Computed values

Sc3Mg3PdGe2 (P-62m, no. 189) by r2SCAN meta-GGA → principal component of the electric field gradient at the germanium site -2.57 ×10²¹ V/m², η of the EFG at Ge 0.00, size of the Ge NMR quadrupolar coupling C_Q 12.2 MHz, Ge NQR frequency ν_NQR (highest line) 2.03 MHz
Sr2RhIrSn4 (Amm2, no. 38) by r2SCAN meta-GGA → 400–700 nm absorption cross section per volume of a sphere in water in the small-particle limit 19 μm²/μm³, 700–1350 nm absorption cross section per volume of a sphere in water in the small-particle limit 8.4 μm²/μm³
FePd9Ga2 (P4/mmm) by r2SCAN meta-GGA → Bader volume averaged over Fe sites 10.7 Å^3, Bader volume averaged over Pd sites 15.6 Å^3, Bader volume averaged over Ga sites 12.0 Å^3
Ag5Au6Ga (Immm, no. 71) by r2SCAN meta-GGA → Bader volume averaged over Ag sites 15.7 Å^3, Bader volume averaged over Au sites 19.3 Å^3, Bader volume averaged over Ga sites 12.8 Å^3